DFT results

compound	symmetry	case	theory	remark	result
ZrO2	Pca21	-2% biaxial strain in the (001) plane	DFT (PBEsol)	doubtful	reciprocal of the direction-averaged inverse hole effective mass 2.342 mₑ
NaF	Pm-3m	-	DFT (PBEsol)	-	reciprocal of the direction-averaged inverse hole effective mass 2.652 mₑ
trigonal S1 Se1 Zn2	#156	+1% (0001) biaxial strain, out-of-plane dimension fixed	PBE+D3(BJ)	-	reciprocal of the direction-averaged inverse hole effective mass 0.340 mₑ; energy relative to the unstrained structure 1.780 meV per atom; average in-plane stress (σ_xx + σ_yy)/2 (tensile > 0) 1.313 GPa
orthorhombic C1 Cs1 N1 S1	#62	strained +2.4% in shear between [010] and [001]	DFT (PBEsol)	doubtful	reciprocal of the direction-averaged inverse hole effective mass 4.213 mₑ